rev-vdW-DF2 run on Co(tmeda)Cl2 adsorbed on Si-terminated CoSi2(111) precovered with 5.4 CH3 per nm², 1.49 nm² cell, tmeda: tetramethylethylenediamine (remark: the surface itself rearranges) finished: longest Co-Cl bond length within the adsorbate = 2.48 Å